Simulation summary

We ran PET-OMat-S (machine-learned potential) on half-Heusler MgCuBi [F-43m, #216] and found that its E_form is -0.10 eV atom⁻¹.